crystal  system  method  remark  formation energy of the O-rich interface from the stoichiometric one, referenced to O2 at 0 K without correction [eV per O added]
a shorted capacitor of polar (Pca21) Hf0.5Zr0.5O2 (111) between Ir(111) electrodes  6 cation planes thick, ordered alloy, fcc Ir strained to fit the film, abrupt single-domain model, polarization counted from cubic fluorite, with 1/2 O added for each outermost cation at its top interface, polarized away from the top interface  r2SCAN+rVV10  not checked against measurements; includes any change in the interface's reconstruction  -1.39
metal-ferroelectric-metal stack of (111)-oriented Pca2_1 Hf0.5Zr0.5O2 and Rh(111) electrodes at zero bias  6 cation planes thick, ordered alloy, fcc Rh strained to fit the film, abrupt single-domain model, polarization counted from cubic fluorite, with 1/2 O added for each outermost cation at its top interface, polarized toward the top interface  r2SCAN+rVV10  not checked against measurements; includes any change in the interface's reconstruction  -2.61